Simulation summary

Ru (P6$_{3}$/mmc), W replacing Ru at the 1/3⟨11-20⟩(0001) edge dislocation, slip vector 1/3⟨11-20⟩, slip plane (0001), line sense along ⟨1-100⟩, linear defect density 1 per 9.3 Å / r²SCAN on PBEsol geometries (remark: this method missed its lab check in other metals) / segregation energy to the dislocation, sign chosen so that positive means attraction 0.44 eV
gas-phase dissociation Sb(vinyl)Cl2 → SbCl2 + C2H3 / CCSD(T)//ωB97X-D3(BJ) (remark: not checked against measurements) / dissociation energy at 0 K 2.83 eV
amorphous In-Ga-O with In:Ga = 1:2, O atom (bonded to 1 In and 3 Ga; 2.87 Å from the defect) at interstitial H (charge -1; as H on metal; nearest metals In at 1.9 Å, In at 1.9 Å, Ga at 2.7 Å, Ga at 2.8 Å and Ga at 3.3 Å) / r2SCAN (remark: such values missed their lab check; a learned potential made the glass; usually not the lowest form at this charge) / ¹⁷O quadrupole coupling C_Q (eQV_zz/h) 3.42 MHz / EFG tensor asymmetry 0.69
polar orthorhombic (Pca21) Hf0.5Zr0.5O2 with Y on 3.12% of the cation sites and H on 1.56% of the anion sites, stress-free, one quasi-random Zr16Hf15YO63H cell, single domain, axis 1 the long one and 3 along the polarization as counted from fluorite / r2SCAN (remark: not checked against measurements) / piezoelectric tensor component d$_{33}$ -1.7 pm/V / piezoelectric tensor component d$_{31}$ -3.5 pm/V / piezoelectric tensor component d$_{32}$ -2.3 pm/V / piezoelectric tensor component d$_{15}$ -3.2 pm/V / piezoelectric tensor component d$_{24}$ 7.4 pm/V / clamped-film piezoelectric coefficient d33,f along c -3.44 pm/V
interstitial O in a stack of amorphous ZrO2 between Pt(111) electrodes, 1.1 Å from the electrode's outer plane at interface 1, 9.9×10¹³ per cm² / r2SCAN (remark: one site in one model) / ΔN$_{Bader}$ of the electrode due to the defect (positive for electrons gained) -0.97 / closest-neighbor bond length of the O atom, to Pt 2.09 angstrom / Bader charge of the O atom -1.01 e
non-polar orthorhombic (Pbcn) HfO2 with uncompensated vacancies on 1.56% of the O sites, clamping: polar-phase (001) plane at -2% biaxial strain, orientation: lowest in energy for this phase, cell: Hf$_{32}$O$_{63}$ / r²SCAN+rVV10 (remark: not checked against measurements) / total energy relative to the ferroelectric orthorhombic (Pca2_1) film 46.2 meV per formula unit
aqueous [CrF4]²⁻, square planar, quintet / B3LYP-D4/C-PCM with no outer waters / vibrational zero-point energy 15.5 kJ/mol / ν$_{sym}$(Cr–ligand) in the harmonic approximation 421 cm-1 / coordination number of the Cr center 4
aqueous conversion of [Ca(HO2)(H2O)6]⁺ (dodecahedral, singlet, ligand bound by 1 O and 1 OH, protonated at coordinated O) to [Ca(HO2)(H2O)7]⁺ (dodecahedral, singlet, ligand bound by 1 OH, protonated at coordinated O), balanced by liquid water; ligand, in any protonation state: peroxide / ωB97M-V/SMD//B3LYP-D4 with 12 explicit outer waters and a learned potential's vibrations (remark: not checked against measurements; unsure by about 10 kJ/mol) / standard Gibbs free energy change at 25 °C 12.0 kJ/mol
gas-phase reaction Bi(NiPr2)3 → Bi(NiPr2)2 + NiPr2 / a collision-limit estimate on ωB97M-V//PBE0-D3(BJ) (remark: not checked against measurements) / upper bound on log10(k∞/s⁻¹) at 200 °C 4.3 / upper bound on log10(k∞/s⁻¹) at 300 °C 7.4 / upper bound on log10(k∞/s⁻¹) at 400 °C 9.4
InGaZnO$_{4}$ (indium gallium zinc oxide) (P2/m), point defect Li$_{Zn}$, Ga and Zn ordered in rows, charge +1, spin 1, about C1 symmetry, nucleus: Li with 5 O at 1.90 to 2.30 Å, part of the defect, 1.97 Å from the atom with the most spin / PBEsol on HSE06 geometries / a$_{iso}$(⁷Li) -1.96 MHz / lithium-7 axial hyperfine parameter (A∥ − a$_{iso}$)/2 0.76 MHz / ⁷Li quadrupole coupling constant (QCC) -0.06 MHz / integrated spin magnetization in the atom's Voronoi volume -0.005 electrons
Pt(111)/a-HfO$_{2}$/Pt(111), Hf atom (bonded to 7 O at 2.06 to 2.27 Å; 5.5 Å into the amorphous HfO2 from the electrode's outer plane) in a stack / r²SCAN ΔSCF (remark: atoms' shifts narrowly missed their lab check; one small model of the interface; the stack has a lower, rebuilt form; the shift's zero is unsure by a few tenths of an eV; the frozen core made Hf's shifts 21% too large in test molecules) / Hf 4f binding energy shift relative to the average in amorphous HfO$_{2}$ at 3 to 5.5 Å from the metal -0.21 eV
dried amorphous SiO2, with strained, exposed Si and 1.4 free OH per nm², reaction Si3H8 → SiH2(SiH3)* + SiH3* (opening one of the surface's Si-O bonds), 1.45 nm² cell, gas at 10 Pa / transition-state theory on r²SCAN+rVV10 (remark: this method missed its lab check on sticking probabilities; one patch of a glass that a learned potential made; the slab has a lower form; with estimated vibrations) / base-10 logarithm of the per-site net rate in s⁻¹ at 150 °C, assuming no competing reactions -9.2 / base-10 logarithm of the per-site net rate in s⁻¹ at 250 °C, assuming no competing reactions -7.7 / base-10 logarithm of the per-site net rate in s⁻¹ at 350 °C, assuming no competing reactions -6.7 / base-10 logarithm of the per-site net rate in s⁻¹ at 450 °C, assuming no competing reactions -6.0